We ran PBEsol on a single Cu adatom on two layers of pseudomorphic Ni on Cu(111) (remark: not checked against measurements; the added element's arrangement is assumed) and found that its activation energy for adatom hopping along the easiest direction is 0.070 eV.
We ran r2SCAN+rVV10 on a ruthenium adatom on tungsten (100) (remark: this method missed its lab check on barriers; the slab's magnetism may be an artefact) and found that its activation energy for adatom hopping along the easiest direction is 1.472 eV, its second-lowest directional hopping barrier for surface diffusion is 1.643 eV and its exchange diffusion barrier with a surface atom is 1.820 eV.